crystal, symmetry, system, functional, remark, surface formation energy [J/m²]
(11-1) Na8SrZnW2N8 surface, C2, -, r2SCAN, may be polar, 0.8
La5Sc3Ti3O18, P-1, (1-10) surface, r2SCAN, -, 1.2
chalcopyrite CuAlS2, I-42d, (102) surface, r2SCAN+rVV10, -, 0.9
TaSe2, Ama2, (100) surface, r2SCAN+rVV10, -, 0.2
scandium hafnium niobium carbide (Sc2Hf5Nb3C10), P21/m, (201) surface, r2SCAN, -, 2.2
indium gallium oxide (In3GaO6), Ia-3, (111) surface, r2SCAN+rVV10, -, 1.2
Hf9Ta7N24, P2, (11-1) surface, r2SCAN, may be polar, 1.4
(013) Zr2ON2 surface, Fddd, -, r2SCAN, -, 1.2
(110) BaGeAs2O6 surface, Pa-3, -, r2SCAN, -, 0.4
cadmium sulfide (CdS2), Pnnm, (010) surface, r2SCAN+rVV10, -, 0.5
beryllium gallium oxide (BeGa2O4), Pnma, (111) surface, r2SCAN+rVV10, -, 1.8
magnesium iridium hydride (Mg2IrH5), P4/nmm, (201) surface, r2SCAN, -, 0.6
Sr6In2NF, I4/mmm, (112) surface, r2SCAN, -, 0.7
(111) intermetallic MgPtIn surface, F-43m, -, r2SCAN, -, 0.9
(210) CaSb2O4 surface, P42/mbc, -, r2SCAN, -, 0.5
BaPdPt2, Cm, (20-1) surface, r2SCAN, -, 1.1
lithium aluminum sulfide (LiAlS2), P-4m2, (112) surface, r2SCAN+rVV10, -, 0.8
zinc molybdenum nitride (ZnMoN2), P63mc, (10-15) surface, r2SCAN, may be polar, 2.3
(10-11) hexagonal OsB surface, -, -, r2SCAN, -, 3.4
silver cadmium zinc telluride (AgCdZnTe3), C2/m, (010) surface, r2SCAN+rVV10, -, 0.4
lithium bismuth oxide (Li3BiO4), P42/mnm, (110) surface, r2SCAN+rVV10, -, 0.8
lithium magnesium rhodium fluoride (LiMg4RhF12), I41md, (110) surface, r2SCAN, -, 1.0
scandium molybdenum boride (ScMo3B8), Fmmm, (021) surface, r2SCAN, -, 1.7
sodium lutetium fluoride (NaLuF4), P3, "(10-12) surface, another cut", r2SCAN, -, 0.8
(0001) Sc2CI2 surface, P-3m1, -, r2SCAN+D4, -, 0.1
La2Ru3Ge5, Ibam, (010) surface, r2SCAN, -, 1.1
CoNi3Si8, Pm-3m, "(111) surface, no spin", r2SCAN, -, 1.3
potassium indium vanadium nitride (KIn2VN4), P3121, (10-12) surface, r2SCAN, may be polar, 1.4
Se5S, P1, (10-2) surface, r2SCAN+rVV10, -, 0.2
cesium hafnium rhenium nitride (CsHfReN4), R-3m, (0001) surface, r2SCAN+rVV10, -, 0.2
(100) orthorhombic perovskite NdCuO3 surface, -, -, r2SCAN, -, 1.4
(100) CuScSi2O6 surface, C2/c, -, r2SCAN, -, 1.1